Computed values

| Crystal | Symmetry | Method | Result |
|---|---|---|---|
| La2ScAu3Ga4 intermetallic | P-4m2, No. 115 | r²SCAN | (ρλ)_max (worst transport axis) 31.4 ×10⁻¹⁶ Ω m² |
| La2Cu4ZnSi3 (lanthanum copper zinc silicide) | P-4m2, No. 115 | r²SCAN | (ρλ)_max (worst transport axis) 21.9 ×10⁻¹⁶ Ω m² |
| NiIr2O6 (nickel iridium oxide) | P321, No. 150 | r2SCAN+U | (ρλ)_max (worst transport axis) 46.3 ×10⁻¹⁶ Ω m²; degree of spin polarization of the current -61 % |
| La2Mg12Ag5 intermetallic | R-3m, No. 166 | r²SCAN | (ρλ)_max (worst transport axis) 22.3 ×10⁻¹⁶ Ω m² |
| ordered RuGe0.5Si0.5 | P4/mmm, No. 123 | r²SCAN | (ρλ)_max (worst transport axis) 19.5 ×10⁻¹⁶ Ω m² |
| SrCu3S3 (strontium copper sulfide) | P63/m, No. 176 | r²SCAN | (ρλ)_max (worst transport axis) 317 ×10⁻¹⁶ Ω m² |
| Ba3Ag4Al4 | Cmcm | r²SCAN | (ρλ)_max (worst transport axis) 58.4 ×10⁻¹⁶ Ω m² |
| MnNiRh3 intermetallic | Pnma, No. 62 | r²SCAN | (ρλ)_max (worst transport axis) 29.4 ×10⁻¹⁶ Ω m² |
| SrNiZn2 intermetallic | Cmcm, No. 63 | r²SCAN | (ρλ)_max (worst transport axis) 25.9 ×10⁻¹⁶ Ω m² |
| Sr2MgPd3Zn4 intermetallic | P-4m2, No. 115 | r²SCAN | (ρλ)_max (worst transport axis) 17.9 ×10⁻¹⁶ Ω m² |
| ordered Pd2Ge0.5Si0.5 | Pnma, No. 62 | r²SCAN | (ρλ)_max (worst transport axis) 26.4 ×10⁻¹⁶ Ω m² |
| Sr4Rh2Ga3 | C2/m | r²SCAN | (ρλ)_max (worst transport axis) 33.8 ×10⁻¹⁶ Ω m² |